Calculated properties

DFT-r2SCAN gives the (B_Si + C_Si) complex in zinc blende silicon carbide (polytype 3C, total charge Q = 0, local symmetry Cs) a d_min(C–C) at the defect of 1.578 Å, an average distance between the defect B atom and 3 neighboring C atoms of 1.649 Å and a net integrated spin magnetization of 1 μ_B.